Calculated properties

With r2SCAN+rVV10, we obtain for Ga₃Co₂Ti₃(101̄0) (space group P6̄2m) (22.8 Å thick film) a calculated band gap of 0.00 eV.
With PET-OMat-S (machine-learned potential), we obtain for tungsten incorporated on the tantalum sublattice (W_Ta) (site 1 of 4) in Mo₃Ta₅ (space group I4mm) (1 in every 20 substituted) a substitution energy of 0.03 eV.
Calculations on rhombohedral Ni₃Se₂(0001) (14.2 Å thick film) with PBEsol+DMFT yield a largest lasting moment of a d shell in the paramagnet of 0.250 μB, a largest instantaneous moment of a d shell of 1.052 μB and a mass enhancement of the quasiparticles of 1.749.
Calculations on a neutral tellurium vacancy defect (Vac_Te) (next to 3 Cd and 1 Mg) in Cd₃MgSeTe₃ (space group Amm2) (32-site supercell, all Δμ = 0 relative to the elemental phases) with HSE yield a formation energy of 3.15 eV.
Calculations on a neutral platinum vacancy defect (Vac_Pt) (next to 10 Mo and 2 W) in Pt₃Mo₈W (space group P2/m) (24-site supercell, all Δμ = 0 relative to the elemental phases) with HSE (remark: doubtful: it includes the strain energy of another functional's geometry) yield a formation energy of 4.56 eV.
Calculations on a neutral Co vacancy in CoCuSn2 (space group P-6m2) (32-atom cell) with r²SCAN yield a mean outward shift of the defect site's first shell of neighbours of -0.016 Å and a largest shift of a host atom of 0.051 Å.
Calculations on Ti2InN (space group P63/mmc) with r²SCAN yield a density of states within about 0.4 eV of the Fermi level of 0.506 states/eV per atom.
With GGA-PBEsol, we obtain for a neutral gallium vacancy defect (Vac_Ga) in Ga₂In₂PAs₃ (space group C2) (32-site supercell, all Δμ = 0 relative to the elemental phases) (remark: doubtful) a formation energy of 3.32 eV.
With HSE, we obtain for Mo₂Ta₂C₃(001) (space group C2/m) (5.2 Å thick film) (remark: doubtful: it includes the strain energy of another functional's geometry) a surface energy of 2.40 J/m².
With HSE12+SOC, we obtain for Hg₉Be₂MgS₆Te₆ (space group Cm) (remark: doubtful: the k-mesh, or the interpolation on it, may be too coarse) a calculated band gap of 0.37 eV.
With r²SCAN, we obtain for the (100) surface of Ni2AgSn (space group Ama2) (8.8 Å film) a work function of 4.65 eV.
Calculations on a neutral selenium vacancy defect (Vac_Se) (site 1 of 2) in a sheet of NbSe₂I₂ (30-atom simulation cell) with GGA-PBEsol yield a calculated widest gap near the Fermi level of 0.994 eV and a calculated gap between filled and empty levels of 0.994 eV.